First-principles data

thermally driven atomic layer deposition of CoSi on (100)-oriented, Co/Si-terminated CoSi via successive Co(acac)2, SiH4 and H2 doses, doses: 10 Pa for 2 s then 100 Pa for 10 s then 100 Pa for 10 s, with 5 s purges, acac: acetylacetonate | a mean-field microkinetic model on optB88-vdW//rev-vdW-DF2 (worse than guessing on published processes) (remark: this model missed its lab check; growth from the precursor alone may be false; the model has no sink for the precursor's carbon, so any that stays limits growth; self-limited growth, off the film's composition, with solid SiC favoured) | net Co growth per cycle (300 °C) 0.35 atoms/nm² | net Si growth per cycle (300 °C) 0.70 atoms/nm²
thermal ALD of CoSi2 on Si-terminated CoSi2(111) from Co(EtCp)2, then SiH3Cl, doses: 10 Pa for 2 s then 100 Pa for 10 s, with 5 s purges | a mean-field microkinetic model on optB88-vdW//rev-vdW-DF2 (worse than guessing on published processes) (remark: this model missed its lab check; growth from the precursor alone may be false; the model has no sink for the precursor's carbon, so any that stays limits growth; unlimited, CVD-like growth from an endless supply of gas, with solid C favoured; the precursor alone deposits more if its residues can form a compound) | net Co growth per cycle (400 °C) 0.67 atoms/nm² | net Si growth per cycle (400 °C) 1.3 atoms/nm²